Computed values

We ran PET-MAD-S 1.6 (machine-learned potential) on a (11-20)-oriented surface of InGaAlP3 (indium gallium aluminum phosphide) [P3m1] (4.0 Å thick film) and found that its specific surface energy is 0.67 J/m2.
We ran RPBE on the intermetallic CoAg (11-20) surface [P-6m2] (6.8 Å thick film) and found that its density of electronic states g(E) within roughly 0.2 eV on either side of the Fermi level is 1.137 states/eV per atom, its electron spin polarization in an energy window around EF is -68.82 % and its largest on-site spin moment is 1.935 Bohr magnetons.
When a neutral Ge antisite on the C site (Ge_C) in Si4Ge3C [P-43m] (simulation box of 64 atoms) is calculated with PBE, the density of electronic states g(E) within roughly 0.4 eV on either side of the Fermi level is 0.087 states/eV per atom.
When a Ni dopant on a Co site (Ni_Co) (site 1 of 2) in intermetallic WMoCo6 [P-6m2] (16.7% Ni doping) is calculated with SCAN (remark: doubtful), the density of electronic states g(E) within roughly 0.4 eV on either side of the Fermi level is 0.651 states/eV per atom, the electron spin polarization in an energy window around EF is 22.27 %, the net spin magnetic moment per cell is 3.174 Bohr magnetons and the largest on-site spin moment is 1.177 Bohr magnetons.
We ran r2SCAN on the WC-type MoN (11-20) surface (5.7 Å thick film) (remark: doubtful: it includes the strain energy of another functional's geometry) and found that its specific surface energy is 2.02 J/m2.
We ran SCAN on the dhcp Al (0001) surface [P63/mmc] (16.5 Å thick film) and found that its density of electronic states g(E) within roughly 0.2 eV on either side of the Fermi level is 0.403 states/eV per atom.
When a Ta dopant on a Nb site (Ta_Nb) (site 1 of 3) in intermetallic WNb3 [Pmmm] (biaxial ε∥ = -0.8% in (100) ({110} in cubic indices), 16.7% Ta) is calculated with PBEsol, the density of electronic states g(E) within roughly 0.4 eV on either side of the Fermi level is 0.999 states/eV per atom.
We ran SevenNet-0 (machine-learned potential) on 6H-ZnS [P63mc] and found that its E_f is -0.81 eV/atom. As measured, ZnS (phase not stated) has a formation enthalpy of -206 kJ/mol, or -1.07 eV/atom (298 K).
When the wurtzite CdS (10-10) surface (3.6 Å thick film) is calculated with PBE, the specific surface energy is 0.24 J/m2.
We ran rev-vdW-DF2 on CrCl3 (chromium chloride) [P3212] and found that its largest on-site spin moment is 2.842 Bohr magnetons. As measured, CrCl3 (P3212) has an ordered moment of 2.82 μB (for Cr, 4.2 K).
We ran LDA on Co substituting for Mn (site 2 of 2) in Mn3AgN [C222] (1 in 18) (remark: doubtful) and found that its density of electronic states g(E) within roughly 0.4 eV on either side of the Fermi level is 0.735 states/eV per atom, its electron spin polarization in an energy window around EF is -3.33 %, its net spin magnetic moment per cell is 3.137 Bohr magnetons and its largest on-site spin moment is 3.229 Bohr magnetons.
We ran r2SCAN on a (10-10)-oriented surface of WN (tungsten nitride) [P63mc] (7.5 Å thick film) (remark: doubtful: the cells may differ in a second way, such as a distortion that only some of them made, so their differences needn't come from the stated change) and found that its electron work function is 4.36 eV. When WN (phase not stated) is measured, the work function is 5 eV (capacitor top electrode material).
We ran PBE on Sc3In2N5 (scandium indium nitride) [Immm] and found that its E_f is -1.00 eV/atom.
We ran PBEsol on the NiAs-type LaI (11-20) surface (4.0 Å thick film) (remark: doubtful: the cell's symmetry or starting geometry may have kept it from a lower structure) and found that its density of electronic states g(E) within roughly 0.2 eV on either side of the Fermi level is 2.109 states/eV per atom.
When the KNO3 phase IV (010) surface (5.3 Å thick film) is calculated with LDA, the IP is 6.25 eV.
When the (11-20) surface of wurtzite AgBr [P63mc] (8.7 Å film) is calculated with r2SCAN, the IP is 6.33 eV. In experiments on AgBr (Fm-3m), the ionisation energy is 6 eV (p-type).
When the Si2GeSn (11-20) surface [P3m1] (4.1 Å film with H-terminated surfaces) is calculated with PBEsol, the CBM depth below vacuum is 3.03 eV.
We ran PBE+D3 on ZnCd3P8 (zinc cadmium phosphide) [C222] and found that its mean atomic volume is 21.4 A^3/atom.
We ran r2SCAN on the (10-10) surface of In3AsSb2 [P-3m1] (7.1 Å film) and found that its electron work function is 4.34 eV.
We ran PBE on BaPb2Zr2TiO9 [P3m1] and found that its ρ_calc is 7.219 g/cm^3, its average distance from each atom to its closest neighbor is 2.139 Å, its a-axis lattice constant is 5.842 Å, its c is 7.206 Å, its mean bond length at the Pb site for 3-fold coordination is 2.559 Å and its mean bond length at the Ba site for 3-fold coordination is 2.800 Å.
We ran LDA on intermetallic AgAl [P-6m2] (with -0.8% equibiaxial strain applied parallel to (0001)) and found that its a-axis lattice constant is 2.874 Å and its c is 4.362 Å.
We ran PET-MAD-S 1.6 (machine-learned potential) on In2GaAl2As5 (indium gallium aluminum arsenide) [R3m] and found that its mean atomic volume is 25.0 A^3/atom.
When a (010)-oriented surface of AlGaAs2 (aluminum gallium arsenide) [Cm] (9.9 Å thick film) is calculated with AM05, the CBM depth below vacuum is 3.69 eV.
We ran rev-vdW-DF2 on a two-dimensional structure of CuTe2Cl [P21/c] (number of layers: 3) and found that its CBM depth below vacuum is 4.65 eV.
When a sheet of MnZnCl4 is calculated with PBEsol, the CBM depth below vacuum is 4.59 eV.
When SnGa4Se7 (tin gallium selenide) [Pc] is calculated with WC, the calculated largest gap near EF is 1.728 eV and the calculated highest occupied to lowest unoccupied eigenvalue gap is 1.728 eV. In experiments on it, the band gap is 2.55 eV (monoclinic, single crystal).
We ran SevenNet-l3i5 (machine-learned potential) on Hf2SiGeO8 [C222] and found that its mean atomic volume is 12.0 A^3/atom.
When neutral H at an interstitial site (H_i) in BaMn2Sb2 (barium manganese antimonide) [I4/mmm] (25-atom cell, chemical potentials of the pure elements) is calculated with LDA (remark: doubtful: it includes the strain energy of another functional's geometry), the formation energy is -0.08 eV.
When ZrSi2 (zirconium silicide) [Fddd] is calculated with PBEsol (remark: doubtful: it includes the strain energy of another functional's geometry), the E_f is -0.67 eV/atom. In experiments on ZrSi2 (orthorhombic, Cmcm), the formation enthalpy is -159.4 kJ/mol (298 K).
We ran PBEsol on HfWC (hafnium tungsten carbide) [P3m1] (remark: without LO-TO splitting) and found that its maximum zone-center phonon frequency (no LO-TO splitting) is 659 cm-1.
We ran PET-OMat-S (machine-learned potential) on Pt5PdSi3 [C2] (remark: without LO-TO splitting) and found that its maximum zone-center phonon frequency (no LO-TO splitting) is 345 cm-1.
When a sheet of AlGaCl6 [C2] (2 layers) is calculated with PBE+D4, the IP is 7.89 eV.